At the r2SCAN with half a core hole level, an O atom (neighbours Ga at 1.84 Å (which has 4 O), Zn at 2.00 Å (4 O), Zn at 2.10 Å (5 O), Zn at 2.22 Å (5 O)) in a-InGaZnO4 (melt-quench model no. 5, without defects, 1 eV smearing, energy calibration from the experimental ZnO peak position) (remark: not checked against measurements; a learned potential made the glass) shows an O K-edge XANES peak height (absolute cross section, peak 1 of 4) of 1.34 Mb, an O K-edge absorption cross section at the 2nd of 4 peaks of 0.86 Mb, an O K-edge NEXAFS cross section at the 3rd of 4 maxima of 0.65 Mb and a cross section at the 4th of 4 maxima in the O K-edge XANES of 0.48 Mb.